Simulation summary

[r2SCAN meta-GGA] clean Ge(100)-p(2×2) with buckled dimers, recoil ejection of Ge from the surface, kick along the outward normal to the Ge atom, which has 3 Ge-Ge bonds to the surface and is outermost, 1.28 nm² cell at 0 K: mean length of its Ge-Ge bonds to the surface (before the kick) = 2.53 Å